Computed values

Calculations on Bi2Te3·4H2O (Cm) with HSE06 with spin-orbit coupling yield a HSE06+SOC band gap indirectness (E_dir − Eg) of 0.19 eV, a HSE06 VBM valley splitting of 0.000 meV and a HSE06 Rashba fraction of the CBM spin texture of 99 %.

Calculations on monoclinic RbBi(CO3)2 (P21, No. 4) with HSE06 with spin-orbit coupling yield a HSE06+SOC band gap indirectness (E_dir − Eg) of 0.05 eV.

Calculations on Rb4Ba3Bi(CO3)4SeF3 (Pmm2) with HSE06 with spin-orbit coupling yield a HSE06+SOC band gap indirectness (E_dir − Eg) of 0.01 eV.